Crystal  System  Functional  Remark  Highest occupied energy level in the top half of the slab with respect to vacuum [eV]  Lowest unoccupied eigenvalue of the upper half of the slab, aligned to the vacuum level [eV]
initially clean rutile GeO2(110) with 1.9 adsorbed HF molecules per nm²  lateral cell area of 1.07 nm²  HSE06//r²SCAN+rVV10  sensitive to the slab's thickness  -8.99  -4.75
OH-capped Si(111) with 5.2 OH per nm² swapped for Cl (one OH on every top Si before exchange)  lateral cell area of 1.15 nm²  r²SCAN+rVV10  this method missed its lab check on level shifts  -5.52  -4.36
rearranged amorphous SiO2 with free OH groups after adsorption of 2.8 HCl/nm²  lateral cell area of 1.45 nm²  HSE06//r²SCAN+rVV10  a rebuilt layer, which a real surface needn't reach; one patch of a glass that a learned potential made  -9.34  -1.60
hydroxylated α-Al2O3(1-102), with 4.1 terminal OH and 4.1 bridging OH per nm², after adsorbing 4.9 HF per nm²  lateral cell area of 1.22 nm²  r²SCAN+rVV10  the starting surface has a lower form  -7.01  -1.09
Ge(100)-(2×1), with one H on each dimer atom, after adsorbing 12.5 O per nm²  1.28 nm² cell  HSE06//r²SCAN+rVV10  a rebuilt layer, which a real surface needn't reach; r2SCAN+rVV10 missed its lab check on level shifts  -6.85  -5.20
initially bare 4H-SiC(11-20) after adsorption of 14.9 H per nm²  lateral cell area of 1.07 nm²  HSE06//r²SCAN+rVV10  r2SCAN+rVV10 missed its lab check on level shifts  -5.86  -1.90
F-covered GaAs(110) at a coverage of 11.8 F atoms/nm², starting from the clean surface  lateral cell area of 1.35 nm²  r²SCAN+rVV10  a rebuilt layer, which a real surface needn't reach; this method missed its lab check on level shifts  -6.98  -5.45
partially Cl-exchanged GaN(10-10) (4.1 OH per nm² replaced by Cl), originally with one OH on each top Ga and one H on each top N  lateral cell area of 0.99 nm²  r²SCAN+rVV10  -  -7.41  -4.51